DFT results

## HfTa5Nb4 in P4/mmm
r²SCAN results
real permittivity ε′ at 633 nm: -4.9
imaginary part of the dielectric constant at a wavelength of 633 nm: 10

## Fe12NiGe3 in Pm-3m, No. 221
r²SCAN results
real permittivity ε′ at 633 nm: 2.3
imaginary part of the dielectric constant at a wavelength of 633 nm: 22

## In3Te in P63/mmc
r2SCAN+rVV10 results
real permittivity ε′ at 633 nm: -16
imaginary part of the dielectric constant at a wavelength of 633 nm: 37

## Sr2Pt3AuZn4 in P-4m2
r²SCAN results
real permittivity ε′ at 633 nm: -11
imaginary part of the dielectric constant at a wavelength of 633 nm: 17

## MgRh2 in P63/mmc
r²SCAN results
real permittivity ε′ at 633 nm: -6.1
imaginary part of the dielectric constant at a wavelength of 633 nm: 22

## Ti3BTe in P21/m, No. 11
r²SCAN results
real permittivity ε′ at 633 nm: 3.1
imaginary part of the dielectric constant at a wavelength of 633 nm: 19

## NiCu3Al6 in P3m1
r²SCAN results
real permittivity ε′ at 633 nm: 9.0
imaginary part of the dielectric constant at a wavelength of 633 nm: 24

## CaLa3Y2Se6 in C2/m, No. 12
r2SCAN+rVV10 results
real permittivity ε′ at 633 nm: -0.96
imaginary part of the dielectric constant at a wavelength of 633 nm: 3.1